Calculated properties

We ran r2SCAN+U on CrNbO4 in P2/c, No. 13 and found that its magnetic moment is 0.00 μ_B/atom.
When CsMnIn2Cl5 in I4/mcm, No. 140 is calculated with r2SCAN+U+rVV10, the magnetic moment is 0.00 μ_B/atom.
We ran r2SCAN+rVV10 on AuIn5Te8 in C2, No. 5 and found that its C11 is 54.7 GPa, its C12 is 24.0 GPa, its C13 is 11.2 GPa, its C22 is 41.6 GPa, its C23 is 23.7 GPa and its C33 is 54.6 GPa.
When Li4CoPdO6 in C2, No. 5 is calculated with HSE06, the theoretical electronic band gap is 2.72 eV.
When YNi6Ga4 in P-6m2, No. 187 is calculated with r2SCAN, the yttrium 4d occupation number per atom is 2.1, the Y 4d-band center vs. EF (occupied states) is -2.75 eV, the nickel 3d occupation number per atom is 8.9, the Ni 3d-band center vs. EF (occupied states) is -1.90 eV, the gallium 4s occupation number per atom is 1.2 and the Ga 4s-band center vs. EF (occupied states) is -7.13 eV.
When Mg5Au3In in P63/mcm, No. 193 is calculated with r2SCAN, the ΔHf is -0.45 eV atom⁻¹.
When Ir2SnSi in Pmmn, No. 59 is calculated with r2SCAN, the σ_abs/V for a small spherical nanoparticle in water at λ = 400–700 nm is 15 μm²/μm³ and the σ_abs/V for a small spherical nanoparticle in water at λ = 700–1350 nm is 6.7 μm²/μm³.
When La4SbNSe2 in Cmcm is calculated with r2SCAN+rVV10, the absorptive part of the interband relative permittivity at 0.5 eV is 37, the absorptive part of the interband relative permittivity at 0.75 eV is 9.7, the absorptive part of the interband relative permittivity at 1 eV is 8.5, the absorptive part of the interband relative permittivity at 1.25 eV is 6.0, the absorptive part of the interband relative permittivity at 1.5 eV is 4.0 and the absorptive part of the interband relative permittivity at 2 eV is 5.3.